bixbyite In2O3, Ga-on-In substitution complexed with a Si-on-In substitution (Ga_In–Si_In), charge +1, on the In site with 6 O at 2.13 to 2.23 Å, atom: Si with 4 O at 1.67 to 1.70 Å, part of the defect
functional: r²SCAN
Bader charge of Si (ground state): 3.19 e

bare CoSi2(111), ending in a Si-Co-Si trilayer, surface Si atom (bonded to 3 Co and 2 Si, and to I and Ti of the adsorbate; level with the adsorbate-free surface's top heavy atom; one of 2 alike) beside intact adsorbed TiI4, coverage 0.91 per nm²
functional: r2SCAN on r2SCAN+rVV10 geometries
remark: partly dissociated, with a bond stretched by over 18%; at best metastable, as a reacted form is lower
Bader charge of Si (ground state): 0.51 e
Bader charge of Si (with the core hole, counting its charge): -0.42 e

pristine Al(111), Si atom (bonded to 3 Cl and Si) of intact adsorbed Si2Cl6, coverage 0.91 per nm²
functional: r2SCAN on r2SCAN+rVV10 geometries
remark: partly dissociated, with a bond stretched by over 18%; at best metastable, as a reacted form is lower
Bader charge of Si (ground state): 2.08 e
Bader charge of Si (with the core hole, counting its charge): 1.31 e
adsorbate's gain of Bader electrons with the core hole (which overstates the charge transfer): 0.64

bare β-Si3N4(10-10), surface Si atom (bonded to 3 N, and to N of the adsorbate; 0.4 Å above the adsorbate-free surface's top heavy atom) beside reacted aniline (split into C6H6N (on Si) and H (on N)), coverage 0.76 per nm²
functional: r2SCAN on r2SCAN+rVV10 geometries
remark: other products may be lower
Bader charge of Si (ground state): 3.09 e
Bader charge of Si (with the core hole, counting its charge): 3.09 e